r²SCAN gives wurtzite AlN co-doped with Mg (4.17% of cation sites) and Sn (4.17% of cation sites) (zero stress, one Al44Mg2Sn2N48 special quasirandom structure (SQS)) (remark: not checked against measurements) a lattice parameter a of 3.133 Å and a c lattice parameter of 5.018 Å.
r²SCAN predicts that rock salt AlN with Be on 16.7% of the cation sites and Hf on 16.7% of the cation sites (stress-free, one quasi-random Al32Be8Hf8N48 cell) (remark: not checked against measurements) has a lattice parameter a of 4.155 Å.
GGA-PBEsol gives polar orthorhombic (Pca21) Hf0.5Zr0.5O2 with Nd on 12.5% of the cation sites and compensating vacancies on 3.12% of the O sites (stress-free, one quasi-random Hf14Zr14Nd4O62 cell) (remark: not checked against measurements) a lattice parameter a of 5.274 Å, a lattice constant b of 5.093 Å and a c lattice parameter of 5.145 Å.
DFT-LDA predicts that B1-phase AlN with Er occupying 16.7% of cation sites (zero stress, one Al40Er8N48 special quasirandom structure (SQS)) (remark: not checked against measurements) has a lattice parameter a of 4.186 Å.
GGA-PBEsol gives Sr-substituted polar orthorhombic ZrO2 with Sr on 3.12% of cation sites and 1.56% of the O sites vacant to compensate it ((001) film, equibiaxial strain -2%, one SQS realization, cell contents Zr31SrO63) (remark: not checked against measurements) a lattice parameter a of 5.161 Å, a lattice constant b of 4.954 Å and a c lattice parameter of 5.166 Å.
r2SCAN+rVV10 predicts that perovskite BaTiO3 with 1 Ca for Ti and 1 O vacancy in 8 formula units (lowest arrangement found, stress-free, space group P1, pseudocubic axes a ≤ b ≤ c) (remark: not checked against measurements; a lower form of the perovskite cell exists; functionals give different space groups) has a lattice parameter a of 3.960 Å, a lattice parameter b of 4.111 Å, a unit cell parameter c of 4.147 Å, a cell volume divided by the number of formula units of 67.53 Å^3 and a mean interoctahedral B–X–B bond angle of 169.8 degrees.
GGA-PBEsol predicts that wurtzite AlN co-doped with In (4.17% of cation sites) and La (4.17% of cation sites) (zero stress, one Al44In2La2N48 special quasirandom structure (SQS)) (remark: not checked against measurements) has a lattice parameter a of 3.166 Å and a c lattice parameter of 5.065 Å.
r2SCAN+rVV10 gives a NaCl-type MgO–CaO superlattice with (001) orientation (repeated bilayers of 1 and 1 cation planes, free of stress, P4/mmm symmetry, pseudocubic axes chosen so that a ≤ b) (remark: not checked against measurements) a lattice parameter a of 4.541 Å, a lattice parameter b of 4.541 Å, a unit cell parameter c of 4.534 Å and a cell volume divided by the number of formula units of 23.38 Å^3.
GGA-PBEsol gives perovskite SrHfO3 with 1 Ga and 1 Ta both substituting for Hf per 8 formula units (most favorable arrangement found, cell and ions relaxed, space group P-1, referred to pseudo-cubic axes a ≤ b ≤ c) (remark: not checked against measurements) a lattice parameter a of 4.036 Å, a lattice parameter b of 4.039 Å, a unit cell parameter c of 4.047 Å, a cell volume divided by the number of formula units of 65.97 Å^3, a mean interoctahedral B–X–B bond angle of 158.8 degrees and a max. cell-angle deviation from 90° of 0.2 degrees.
r2SCAN+rVV10 predicts that perovskite SrTiO3 ((110) film at +1% biaxial strain, space group Cc, pseudocubic axes a ≤ b) (remark: not checked against measurements; its symmetry isn't settled) has a lattice parameter a of 3.905 Å, a lattice parameter b of 3.905 Å, a unit cell parameter c of 3.936 Å, a cell volume divided by the number of formula units of 60.01 Å^3, a mean interoctahedral B–X–B bond angle of 172.4 degrees and a max. cell-angle deviation from 90° of 0.9 degrees.
r2SCAN+rVV10 gives Ba-doped SrTiO3 perovskite (3 Ba replacing Sr per 4 f.u.) (lowest arrangement found, (001) film at +3% biaxial strain, space group Pmm2, pseudocubic axes a ≤ b) (remark: not checked against measurements; for one orientation of the dopants) a lattice parameter a of 4.097 Å, a lattice parameter b of 4.097 Å, a unit cell parameter c of 3.879 Å, a cell volume divided by the number of formula units of 65.12 Å^3 and a mean interoctahedral B–X–B bond angle of 170.0 degrees.
DFT-LDA gives layered hexagonal (held flat) AlN with B on 8.33% of the cation sites (clamped to the wurtzite phase's (0001) plane at +3% biaxial strain, one quasi-random Al44B4N48 cell) (remark: not checked against measurements) a lattice parameter a of 3.137 Å and a c lattice parameter of 4.326 Å.